According to r2SCAN meta-GGA, C on Si's site next to interstitial N in diamond cubic Si (Fd-3m) (charge -1) (remark: such values missed their lab check; one k-point can split like atoms by about 0.3 eV; the frozen core may make Si's shifts 10 to 20% too large) has an initial-state Si 2p core-level binding energy shift relative to the pristine crystal for an atom 1.2 Å from the defect center of -0.31 eV, an initial-state E$_B$(defective) − E$_B$(pristine) for Si 2p, averaged over 2 atoms 2.3 Å from the defect center of 0.40 eV, an initial-state Si 2p core-level binding energy shift relative to the pristine crystal for an atom 3.0 Å from the defect center of -0.80 eV, an initial-state Si 2p core-level binding energy shift relative to the pristine crystal for an atom 3.1 Å from the defect center of 0.15 eV, an initial-state Si 2p core-level binding energy shift relative to the pristine crystal, averaged over 2 atoms at 3.3 Å from the defect center (lower value of 2 inequivalent site types at that distance) of -0.44 eV and a Si 2p BE(defective) − BE(pristine), initial state only, 2-atom mean for the higher-valued of 2 kinds of site at 3.3 Å from the defect centre of -0.20 eV.